| compound | symmetry | system | theory | remark | result |
|---|---|---|---|---|---|
| 1T-MoS2 | P-3m1 | at 4 GPa | GFN1-xTB (tight binding) | doubtful: it relaxed to a cell whose proportions differ from the given one's by over 8% | density of states within about 0.2 eV of the Fermi level 0.581 states/eV per atom; mean Fermi velocity 3.255 10⁵ m/s |
| FeCo2Ni2 | R3m | +1.5% biaxial strain in the (0001) plane | DFT-r2SCAN | - | density of states within about 0.2 eV of the Fermi level 1.031 states/eV per atom; spin polarisation near the Fermi level -74.66 %; largest spin moment on one atom 2.806 μB |
| CaNiCoC$_2$ (calcium nickel cobalt carbide) | I$\bar{4}$m2 | - | MS-PBEl | - | density of states within about 0.2 eV of the Fermi level 0.580 states/eV per atom |
| Rh$_5$Cu$_4$ intermetallic | I4/mmm | - | DFT-PBEsol | - | formation energy 0.1 eV/atom |
| HfTaS₂Se₂ | - | 2D sheet | DFT-r2SCAN | - | density of states within about 0.2 eV of the Fermi level 0.336 states/eV per atom |
| Pd$_6$AuAg intermetallic | P4/mmm | at the lattice parameters of Pd$_6$AuCu | DFT-r2SCAN | - | mean distance to the nearest neighbour 2.753 Å; mean distance from the Ag site to its 12 nearest neighbours 2.754 Å |
| CSi$_4$ | Imm2 | - | DFT-PBEsol | - | volume 15 Å³/atom |
| CaTaNO₂ | P4/mmm | - | SevenNet-l3i5 (machine-learned potential) | - | bulk modulus 201 GPa |
| PtPd$_3$P (platinum palladium phosphide) | C2/m | - | optB86b-vdW | - | volume 15 Å³/atom |
| NbMnIn | P63/mmc | - | DFT-PBEsol | - | formation energy 0.1 eV/atom |
| CdHg$_3$STe$_3$ | Amm2 | - | SCAN | - | formation energy -0.2 eV/atom |
| MnNbSe$_3$ (manganese niobium selenide) | P2$_1$/m | - | DFT-HSE06 | - | magnetic moment 0.0 μB/atom |